DFT results

ordered CaHf0.5Ti0.5O3 (I4/m) | SevenNet-0 (machine-learned potential) (remark: without LO-TO splitting) | top optical phonon 806 cm⁻¹